reaction Rh(C2H4)2(Cp)* → Rh(C2H4)(Cp)* + C2H4* on Rh(211) precovered with 1.7 (Cp) per nm², simulation cell of 1.78 nm² in the surface plane by optB88-vdW//rev-vdW-DF2 (remark: the same calculation in rev-vdW-DF2 missed its lab check on clean surfaces' barriers; the layer rearranges into a higher form than its reference, and a lower one may exist; the search may have missed a lower arrangement of the layer) -> transition-state energy relative to the gas-phase reactant -2.53 eV
surface reaction SiCl4* → SiCl3* + Cl* on nickel-terminated δ-Ni2Si(100) (axes b < a < c) precovered with 7.6 oxygen atoms/nm², simulation cell of 1.05 nm² in the surface plane by rev-vdW-DF2 (remark: this method missed its lab check on clean surfaces' barriers; the layer has a lower arrangement that the search missed; the surface itself rearranges; counts from the reactant's rearranged layer; may include a further rebuilding of the surface; the clean surface's value is doubtful; it binds differently on the clean surface) -> ΔΔE_TS (covered − clean, each vs. gas phase) 0.51 eV
pristine W(110), C atom (in C5H7CuO2; bonded to O and 2 C, and to W of the surface) of the adsorbed product of the step Cu(acac)2 → Cu(acac)* + acac*, adsorbed at an areal density of 0.88/nm² by r²SCAN on r²SCAN+rVV10 geometries (remark: the product may have lower forms) -> C Bader charge (ground state) 0.20 e, Bader charge on core-ionised C, counting the hole's positive charge -0.56 e, increase in the adsorbate's Bader electron population with the core hole (an overestimate of the charge transfer) 0.84
self-trapped holes (a peroxide at charge +2) in amorphous In-Ga oxide (In:Ga = 1:5), VBM-site average, E_F = E_CBM, vs. defect-free film by r²SCAN (remark: a learned potential made the glass; not checked against measurements, and a related check on crystals missed) -> formation energy of the defect in the +2 charge state 3.78 eV
GaSe-prototype AlS (one layer) over a polar α-In2Se3-prototype Ga2S3 monolayer, 1×1 on 1×1 cells, the polar layer strained to fit, as the polar layer's dipole switches from away from GaSe-type AlS to toward it by HSE06 on r²SCAN+rVV10 geometries (remark: not checked against measurements) -> change in the conduction band offset (GaSe-type AlS's edge minus the polar layer's) -1.719 eV, change in the mean electrostatic potential at GaSe-type AlS's atoms relative to the polar layer's 1.670 V
Si–O bond cleavage in SiF3-OSiH3 (a cluster model of SiO2) by H3PO4 together with H3O⁺ in aqueous solution, 1 M pre-complexed etchant, +3 explicit H2O, associative route by ωB97M-V/C-PCM//B3LYP-D4 (remark: this method missed its lab check; rough, as its top isn't a saddle) -> Gibbs free energy of activation ΔG‡ at 25 °C for the greatest climb from the reactants or any previously reached minimum 76.6 kJ mol⁻¹, log10 of the Eyring rate constant per bond (s⁻¹) at 25 °C and 1 M preassociated etchant -0.6
a free-standing (111) film of 6 cation layers cut from polar orthorhombic (Pca21) ZrO2, polar axis c, 1×2 cell, with 2 × (OH⁻ added on the positive face and H⁺ added on the negative face), doped with 2 Al for Zr and 1 O vacancy per 92 Å² cell, dopants in the middle layers by r²SCAN on r²SCAN+rVV10 geometries (remark: not checked against measurements; sensitive to the arrangement of H; its sign can depend on which middle layer the dopants took) -> doping-induced shift of the vacuum level at the positive polar face relative to that at the negative polar face 0.15 eV
amorphous In-Ga-O with In:Ga = 1:2, O atom (bonded to 1 In and 2 Ga at 1.83 to 2.20 Å), quenched sample no. 5, free of defects by r²SCAN with semicore states (remark: such values missed their lab check; a learned potential made the glass) -> C_Q(¹⁷O) 3.55 MHz
(10-10) facet of LaCl3, ligand transfer Cl* + Al(CH3)3 → CH3* + AlCl(CH3)2, which hands CH3 to a top La atom (originally bonded to 8 Cl), lateral cell area of 1.96 nm² by ωB97M-V//r²SCAN+rVV10 (remark: not checked against measurements) -> adsorption energy before reaction (negative if bound) -1.05 eV, ΔE_r from isolated reactants to desorbed products 1.04 eV, ΔE_rxn (separated reactants → adsorbed products, before desorption) 0.44 eV, desorption energy of the volatile product 0.60 eV
adsorbate-free NiAl(110), ordered monolayer of the sulfonic acid C4H10O3S (R-SO3H → RSO3* + ½ H2, R = butyl), coverage 3.46 molecules nm⁻², 2 per surface cell by BEEF-vdW on rev-vdW-DF2 geometries (remark: not checked against measurements) -> monolayer formation energy per molecule from the uncoated substrate and the vapor (negative values favorable) -1.92 eV, work function Φ of the uncoated substrate 4.91 eV
α-Al2O3 (0001) (hydroxylated, bridging OH: 15.3 nm⁻²), surface O atom (bonded to H and 2 Al, and to Al of the adsorbate; donating 2 H bonds to O; 0.1 Å above the adsorbate-free surface's top heavy atom) beside the adsorbed product of the step O-AlMe(OiPr)* + O3 → O-AlMe(OCMe2-OOOH)* (earlier: AlMe2(OiPr) monomer binds at O-H and loses Me as CH4), adsorbed at an areal density of 0.73/nm² by r²SCAN+rVV10 (remark: the product may have lower forms) -> oxygen–hydrogen bond length 0.98 Å, minimum O–Al bond length 1.86 Å, d_max(O–Al) 2.21 Å, bond length between surface O and adsorbate Al 1.90 Å, shortest donated H-bond distance d(H···O) 1.95 Å
Ge at the Ru(0001)/O-terminated α-quartz SiO2(0001) coincidence interface, A = 0.82 nm² per solute, coincidence lattice of 13:4 surface meshes, azimuthal rotation 13.9°, SiO2 strained by -0.9% and -0.9% by r²SCAN (remark: not checked against measurements; an idealized interface, with no sites tried inside the SiO2) -> ΔE_seg for the most stable segregation site, bulk Ru substitutional reference (negative = attractive) -1.12 eV
scission of chemisorbed Ni(NO) into adsorbed Ni and adsorbed NO on Al-terminated Ni2Al3(10-11) by optB88-vdW//rev-vdW-DF2 (remark: the same calculation in rev-vdW-DF2 missed its lab check; a ligand is bound by another atom than usual) -> transition-state energy relative to the adsorbed reactant 0.22 eV
amorphous Ga-Zn-O with Ga:Zn = 5:1, O atom (bonded to 2 Ga and 1 Zn; 2.76 Å from the defect) at interstitial H (charge -1; as a hydroxyl; nearest metals Ga at 2.4 Å, Ga at 2.5 Å, Ga at 2.6 Å, Ga at 2.6 Å and Ga at 2.9 Å) by r²SCAN (remark: such values missed their lab check; a learned potential made the glass; metals trap two of the electrons; includes a lasting rearrangement of the glass) -> C_Q(¹⁷O) -3.63 MHz, η_Q 0.74
amorphous SiO2 surface with 4.1 OH groups per nm², band of the bend of OH bonded to Si (mixed with the Si-O stretch of OH bonded to Si; 3 modes per cell) at the reacting site after the step O-H* + O-HfBr3* → (O)2HfBr2* + HBr (earlier: HfBr4 binds at O-H and loses Br as HBr), lateral cell size 1.5 nm² by r²SCAN+rVV10 (remark: such values missed their lab check in r2SCAN+rVV10; one small patch, and a learned potential made the glass; the product may have lower forms; less sure, as it couples to atoms that were held) -> intensity-weighted average harmonic wavenumber 883 cm⁻¹
chlorine-covered rutile TiO2(110) with 2.6 on-top and 2.6 bridge-site Cl atoms per nm², etch step *TiCl + HF(g) → *TiCl-F + H (on 1 O) (HF splitting its H-F bond), lateral cell area of 1.15 nm² by r²SCAN+rVV10 (remark: not checked against measurements; includes the strain of a crowded layer; sensitive to the slab's thickness) -> adsorption energy before reaction (negative if bound) -0.99 eV